First-principles data

| Formula | Symmetry | System | Method | Remark | Result |
|---|---|---|---|---|---|
| BaSrHf2O6 | Fm-3m | -1.2% (001) biaxial strain | DFT (PBE) | - | strain energy per atom 5.285 meV atom⁻¹; mean in-plane normal stress in the tension-positive convention -4.757 GPa |
| CoPdNi2Si8 | Cm | under biaxial strain of +1.6% in the (010) plane, other dimensions fixed | MACE-MPA-0 (machine-learned potential) | - | strain energy per atom 7.313 meV atom⁻¹; mean in-plane normal stress in the tension-positive convention 5.019 GPa |
| tsumoite (bismuth monotelluride) | - | under biaxial strain of -1.5% in the (0001) plane, other dimensions fixed | PBE+D3(BJ) | - | strain energy per atom 5.203 meV atom⁻¹; mean in-plane normal stress in the tension-positive convention -1.581 GPa |
| Ru3Co3Ni | R3m | -1.5% uniaxial strain along [0001] | MACE-MPA-0 (machine-learned potential) | - | strain energy per atom 3.162 meV atom⁻¹; uniaxial stress (+ tensile, − compressive) -5.437 GPa |
| GeSi3 | R3m | +1.5% (0001) biaxial strain | DFT (PBE) | - | strain energy per atom 5.677 meV atom⁻¹; mean in-plane normal stress in the tension-positive convention 2.792 GPa |
| Sn3GeSi2N8 | Pm | -1.5% (001) biaxial strain | DFT (PBEsol) | - | strain energy per atom 4.307 meV atom⁻¹; mean in-plane normal stress in the tension-positive convention -3.325 GPa |
| PbCd4S4Se | I-4m2 | +3% biaxial strain in the (100) plane | SevenNet-l3i5+D3(BJ) (machine-learned potential) | - | strain energy per atom 9.963 meV atom⁻¹; mean in-plane normal stress in the tension-positive convention 1.988 GPa |
| W3ZrS4Se4 | P-6m2 | +1.2% (0001) biaxial strain | GFN1-xTB (tight binding) | doubtful: it relaxed to a cell whose proportions differ from the given one's by over 8% | strain energy per atom 2.925 meV atom⁻¹; mean in-plane normal stress in the tension-positive convention 2.200 GPa |
| Fe2CoNiB2 | Pma2 | +1.5% biaxial strain in the (001) plane, other dimensions held | PET-OMat-S (machine-learned potential) | - | strain energy per atom 6.060 meV atom⁻¹; mean in-plane normal stress in the tension-positive convention 7.051 GPa |
| wurtzite gallium arsenide | P63mc | -2.4% [1-100] uniaxial strain, lateral dimensions fixed | Tersoff (force field) | - | strain energy per atom 5.337 meV atom⁻¹; uniaxial stress (+ tensile, − compressive) -3.213 GPa |
| TiW6 | Fmmm | +2.4% (001) biaxial strain | GFN1-xTB (tight binding) | - | strain energy per atom 27.31 meV atom⁻¹; mean in-plane normal stress in the tension-positive convention 9.960 GPa |
| CdZn3O4 | Cm | under biaxial strain of +3.6% in the (001) plane, other dimensions fixed | PBEsol+D3 | - | strain energy per atom 27.09 meV atom⁻¹; mean in-plane normal stress in the tension-positive convention 8.742 GPa |
| La2OSe2 | P21/c | +0.8% (001) biaxial strain | PET-MAD-S 1.6 (machine-learned potential) | - | strain energy per atom 0.914 meV atom⁻¹; mean in-plane normal stress in the tension-positive convention 0.731 GPa |
| Nb5N6 | P63/mcm | +2% biaxial strain in the (11-20) plane | PET-MAD-S 1.6 (machine-learned potential) | - | strain energy per atom 13.81 meV atom⁻¹; mean in-plane normal stress in the tension-positive convention 9.720 GPa |
| BC2N | P2221 | -1% uniaxial strain along [001] | DFT (LDA) | - | strain energy per atom 1.770 meV atom⁻¹; uniaxial stress (+ tensile, − compressive) -8.738 GPa |
| Si4Ge3C | P-43m | +2% biaxial strain in the (111) plane | PET-OMat-S (machine-learned potential) | - | strain energy per atom 8.901 meV atom⁻¹; mean in-plane normal stress in the tension-positive convention 3.822 GPa |
| cubic barium zirconate | Pm-3m | uniaxially strained by +1.2% along [111] | rigid-ion Morse (force field) | - | strain energy per atom 1.418 meV atom⁻¹; uniaxial stress (+ tensile, − compressive) 2.568 GPa |
| MoSeTe | P3m1 | +0.75% (0001) biaxial strain | PET-OMat-S+D3(BJ) (machine-learned potential) | - | strain energy per atom 1.353 meV atom⁻¹; mean in-plane normal stress in the tension-positive convention 1.292 GPa |
| CrHf4NbN6 | P-3m1 | uniaxially strained by +1.2% along [0001] | DFT (PBEsol) | doubtful | strain energy per atom 1.548 meV atom⁻¹ |
| beta-tin | I41/amd | uniaxially strained by -2.4% along [110] | GFN1-xTB (tight binding) | - | strain energy per atom 3.097 meV atom⁻¹; uniaxial stress (+ tensile, − compressive) -1.806 GPa |
| NiAs-type molybdenum mononitride | - | under biaxial strain of +2.25% in the (10-10) plane, other dimensions fixed | SevenNet-l3i5 (machine-learned potential) | - | strain energy per atom 26.41 meV atom⁻¹; mean in-plane normal stress in the tension-positive convention 17.35 GPa |
| calcite-type magnesium carbonate | - | uniaxially strained by +3.6% along [11-20] | PET-OMat-S (machine-learned potential) | - | strain energy per atom 7.526 meV atom⁻¹; uniaxial stress (+ tensile, − compressive) 6.614 GPa |
| BaPdNiAs2 | I-4m2 | -0.5% biaxial strain in the (110) plane | MACE-MPA-0 (machine-learned potential) | - | strain energy per atom 0.233 meV atom⁻¹; mean in-plane normal stress in the tension-positive convention -0.349 GPa |
| aluminum antimonide (AlSb) | - | isolated sheet, in-plane uniaxial ε = +1.5%, ⊥ shortest lattice translation | DFT (PBEsol) | doubtful | strain energy per atom -0.785 meV atom⁻¹ |
| Al3InAs4 | P-43m | -1% uniaxial strain along [110] | PBE+D3 | - | strain energy per atom 0.762 meV atom⁻¹; uniaxial stress (+ tensile, − compressive) -0.969 GPa |
| HfWO4 | P4/mmm | +1.5% uniaxial strain along [001], other dimensions held | MACE-MPA-0 (machine-learned potential) | - | strain energy per atom 4.021 meV atom⁻¹; uniaxial stress (+ tensile, − compressive) 7.831 GPa |
| Al5P4As | I-4 | +2.4% uniaxial strain along [001] | DFT (PBEsol) | - | strain energy per atom 3.090 meV atom⁻¹; uniaxial stress (+ tensile, − compressive) 2.043 GPa |
| Fe3PtNi2 | C2/m | under biaxial strain of +3% in the (001) plane, other dimensions fixed | EAM (force field) | - | strain energy per atom 21.15 meV atom⁻¹; mean in-plane normal stress in the tension-positive convention 9.017 GPa |
| Ag2PdO2 | Immm | +1.5% shear strain between [010] and [001] | AM05 | - | strain energy per atom -0.043 meV atom⁻¹; shearing stress -0.067 GPa |
| Ta10Ge5Si | Fmm2 | under biaxial strain of +2.4% in the (001) plane, other dimensions fixed | MACE-MPA-0 (machine-learned potential) | - | strain energy per atom 29.69 meV atom⁻¹; mean in-plane normal stress in the tension-positive convention 11.15 GPa |
| Ca2MgPbGe2 | P-4m2 | -2.4% biaxial strain in the (110) plane | MACE-MPA-0 (machine-learned potential) | - | strain energy per atom 8.527 meV atom⁻¹; mean in-plane normal stress in the tension-positive convention -2.105 GPa |
| half-Heusler ErNiSb | F-43m | under biaxial strain of -2.25% in the (001) plane, other dimensions fixed | PET-OMat-S (machine-learned potential) | - | strain energy per atom 16.74 meV atom⁻¹; mean in-plane normal stress in the tension-positive convention -6.196 GPa |